Computed values

Formula & System & Theory & Remark & Decadic logarithm of the uptake rate ratio r(Ru(0001))/r(Si$_3$N$_4$) at 150 °C & Decadic logarithm of the uptake rate ratio r(Ru(0001))/r(Si$_3$N$_4$) at 250 °C & Decadic logarithm of the uptake rate ratio r(Ru(0001))/r(Si$_3$N$_4$) at 350 °C \\
\hline
bare Ru(0001) versus amorphous Si3N4 with 4.3 NH2 and 4.3 NH per nm² & initial uptake of bis(ethylcyclopentadienyl)ruthenium after the inhibitor trimethoxy(propyl)silane (100 Pa; a full layer wherever it stays), precursor at 10 Pa & transition-state theory on r²SCAN+rVV10 (no better than guessing on published processes) & this method missed its lab check on sticking probabilities; first steps on ideal surfaces, not a film's selectivity; one patch of a glass that a learned potential made; the slab has a lower form; this approach missed its lab check on selectivity; uptake on Ru(0001) is rough; uptake on Si3N4 is rough & 9.5 & 7.6 & 6.4 \\